Calculated properties

Calculations on the aqueous oxidation of the Si-H bond of SiH2(NH2)-H (a cluster model of hydrogen-rich nitride or polysilazane) by peracetic acid (3 further explicit waters, etchant at 1 mol/L, multistep oxidation) with PBE0-D3(BJ)/SMD//B3LYP-D4 (remark: this method missed its lab check; the change with temperature is unreliable; probably overstates the barrier, as another protonated group would leave first) yield a log10(k_Eyring/s⁻¹) per bond at 80 °C with 1 mol/L etchant of 5.5.

With rev-vdW-DF2//r2SCAN+rVV10, we obtain for the reaction NH2(surface) + 1/2 Br2(g) → Br(surface) + 1/2 N2(g) + H2(g) on NH2/NH-terminated β-Si3N4(10-10) (4.5/4.5 per nm²) after swapping 0.8 NH2 per nm² for Br (1.32 nm² cell) (remark: not checked against measurements) an avg. reaction energy, zero to current coverage of 0.19 eV.

Calculations on Al-O bond breaking by H3PO4(aq) in Al2O3 modeled as an AlCl2(H2O)-OAl(OH)2(H2O) cluster (3 further explicit waters, etchant at 1 mol/L, a path on which the metal first binds the new group) with ωB97M-V/C-PCM//B3LYP-D4 (remark: this method missed its lab check; includes the metal's uptake of water; the metal may hold too few waters; forms with a further bridge, which can be much lower, were left out) yield a reactant-complex free energy at 25 °C, referenced to the free reactants of -56.9 kJ mol⁻¹, a relative Gibbs energy of TS1 (Al-O formation, 25 °C, separated reactants taken as zero) of -31.4 kJ mol⁻¹, a relative Gibbs energy ΔG of the intermediate (bond uncleaved, incoming non-water group bound to the metal, 25 °C, separated reactants as zero) of -71.3 kJ mol⁻¹, a Gibbs energy of the Al–O cleavage transition state (TS2) at 25 °C measured from the reactants at infinite separation of -24.0 kJ mol⁻¹ and a Gibbs free energy of the product complex relative to the separated reactants at 25 °C of -50.8 kJ mol⁻¹.

Calculations on an ordered monolayer of the phosphonic acid C6H7O3P (R-PO(OH)2 → RPO3H* + ½ H2, R = phenyl) on clean TiC(100) with BEEF-vdW on rev-vdW-DF2 geometries (remark: not checked against measurements; a small difference, which magnifies errors) yield a reaction energy per additional molecule as coverage goes from 3.06 to 3.57 nm⁻² (negative if favourable) of -2.1 eV and a reaction energy per additional molecule as coverage goes from 3.57 to 4.29 nm⁻² (negative if favourable) of -0.5 eV.

Calculations on the band of the O-H stretch of weakly hydrogen-bonded OH bonded to Si (the higher in wavenumber of 2 such; one mode per cell) at the reacting site before the step O-HfBr3* + NH3 → O-HfBr2(NH2)* + HBr (earlier: HfBr4 binds at O-H and loses Br as HBr) on α-cristobalite SiO2(101) with 4.9 single silanols per nm² (1.6 nm² cell) with DFT (PBEsol) (remark: such values missed their lab check in r2SCAN+rVV10) yield a harmonic normal-mode frequency of 3618 cm⁻¹.

With ωB97M-V/C-PCM//B3LYP-D4, we obtain for the aqueous cleavage of the Si-O bond of SiF3-OAl(OH)3⁻ (a cluster model of a silicate of Al) by water (helped by H3PO4) (3 further explicit waters, etchant at 1 mol/L, associative path) (remark: this method missed its lab check; includes the metal's uptake of water; the metal may hold too few waters; forms with a further bridge, which can be much lower, were left out) a relative free energy ΔG of the adduct INT3 at 25 °C with the separated reactants as reference of 1.5 kJ mol⁻¹, a G(INT4, adduct) − G(separated reactants) at 25 °C of 10.1 kJ mol⁻¹ and a Gibbs free energy of the product complex relative to the separated reactants at 25 °C of 4.0 kJ mol⁻¹.

With hybrid DFT (HSE06), we obtain for a vacant germanium site neighboring the oxygen interstitial in zinc-blende Si0.5Ge0.5 (an ordered alloy, net spin 1 μB at charge -1 and 0 μB at charge -2) (remark: the same atoms are lower as another defect; such energies were too low in their lab check) a vertical luminescence energy for conduction-band electron capture, initial defect charge -1 of 0.12 eV, a vertical optical ionization energy, electron to the conduction band, initial charge state -2 of 0.42 eV, a vertical optical emission energy, defect to valence band, charge -2 before capture of 0.67 eV and a vertical photoionisation energy for hole release from charge state -1 of 0.98 eV.

With r2SCAN+rVV10, we obtain for an O atom (in C5H7O2; bonded to C, and to Hf of the surface) of reacted acetylacetone (enol) (split into C5H7O2 (on Hf) and H (on O)) on hydroxylated m-HfO2(-111) with 2.3 terminal OH, 2.3 bridging OH and 2.3 H2O per nm² (coverage 0.76 per nm²) (remark: other products may be lower) an O-C bond distance of 1.28 Å, an O(adsorbate)-Hf(surface) bond distance of 2.13 Å and a Δz above the uppermost heavy atom of the adsorbate-free surface of 0.2 Å.

With HSE06 on r2SCAN geometries, we obtain for an O atom (bonded to 3 In and 1 Ga; 3.99 Å from the defect) at an O vacancy (charge 0; the missing O was bonded to 4 In; nearest metals In at 1.6 Å, In at 2.2 Å, In at 2.2 Å, In at 2.6 Å and In at 3.6 Å) in amorphous indium gallium oxide with an atomic In:Ga ratio of 2:1 (remark: such values missed their lab check; a learned potential made the glass) a C_Q(¹⁷O) of -0.95 MHz.

Calculations on an ordered monolayer of the phosphonic acid C7H9O3P (R-PO(OH)2 → RPO3H* + ½ H2, R = benzyl) on pristine Ni(111) (3.85 molecules per nm², 2 per cell) with optB88-vdW on rev-vdW-DF2 geometries (remark: this kind of calculation missed its lab check; such changes were mostly too negative; noisy by about 0.05 eV) yield a work function difference (coated minus uncoated) of -1.75 eV.

Calculations on an In atom (neighbours O at 2.04, 2.07, 2.12, 2.28 and 2.45 Å; nearest metal In at 3.19 Å; 2.77 Å from the defect) at interstitial H (charge +1; as a hydroxyl; nearest metals Zn at 2.5 Å, Zn at 2.6 Å, In at 2.8 Å, In at 2.8 Å and In at 3.2 Å) in amorphous multicomponent oxide with In, Ga and Zn cations in a mole ratio of 2:1:2 with HSE06 on r2SCAN geometries (remark: such values missed their lab check, which had only other elements; a learned potential made the glass; includes a lasting rearrangement of the glass) yield a nuclear quadrupole interaction constant C_Q(¹¹⁵In) of -402 MHz and an EFG tensor asymmetry of 0.65.

Calculations on H_i in a-In-Sn-Zn-O (In:Sn:Zn = 1:1:1) (Fermi level at the conduction band minimum, against ½H2) with HSE06 (relaxed in HSE06) (remark: a learned potential made the glass; not checked against measurements) yield a standard deviation across samples of the minimum formation energy over all sites, charge +1 of 0.14 eV and a std. dev. over samples of E_form at the lowest-energy site (charge -1, hydride sites only at charge -1) of 0.26 eV.

With hybrid DFT (HSE06), we obtain for silicon-site scandium neighboring a carbon interstitial in 4H-SiC (P63mc, no. 186) (in its lowest form at each charge) (remark: not checked against measurements) a (0/+) CTL above the VBM of 1.60 eV, a pressure coefficient of ε(+1/0) − E_V of 1 meV/GPa and a linear pressure coefficient of E_CBM − ε(+1/0) of 1 meV/GPa.

With LAK on r2SCAN geometries, we obtain for an O atom (bonded to 3 In and 1 Ga; 2.68 Å from the defect) at an O vacancy holding one H (charge -1; as H on metal; the missing O was bonded to 3 In; nearest metals In at 1.9 Å, In at 2.0 Å, In at 2.4 Å, In at 3.0 Å and Ga at 3.5 Å) in amorphous multicomponent oxide with In, Ga and Zn cations in a mole ratio of 3:2:1 (remark: such values missed their lab check; a learned potential made the glass; metals trap two of the electrons, and in HSE06 such forms are almost never as stable as charge +1; the sign means little, as η is near 1) a C_Q(¹⁷O) of -1.82 MHz.

With PBEsol on rescaled r2SCAN geometries, we obtain for cleavage along a (100) plane doped with F at N sites in cubic TiN (Fm-3m, no. 225) (2.79 F per nm² or 1 per 4 primitive cells of the plane, neutral cell, cut between atomic planes 2.12 Å apart, with Ti and N outermost on both sides) (remark: not checked against measurements) a relaxed ΔW_sep per F atom (bulk-to-surface E_seg, negative if embrittling) of -0.95 eV, a change in relaxed work of separation ΔW_sep/W_sep,0 relative to the pure crystal of -14.4 % and a relaxed work of separation W_sep (both surfaces combined) of 2.55 J m⁻².

Calculations on the reaction S-S + CH3OH → S-OCH3 + H-S of one molecule with one S-S bond in glassy GeS2 (lowest found in a search over such bonds) with rev-vdW-DF2 on r2SCAN+rVV10 geometries (remark: barely checked against measurements; a learned potential made the glass; probably about 0.2 eV too low, to judge by coupled cluster on molecules; a higher saddle may lie on the way) yield an E_TS (vs. free gas + empty glass) of 2.06 eV.